Crystal, System, Theory, Remark, ¹⁷O quadrupole coupling constant (C_Q) [MHz], Asymmetry parameter η of the electric field gradient tensor
amorphous In-Ga-Zn oxide (In:Ga:Zn = 3:1:2), "O atom (bonded to 2 In and 1 Zn at 2.01 to 2.12 Å), defect-free, quenched sample 5", r²SCAN, such values missed their lab check; a learned potential made the glass, 5.57, 0.71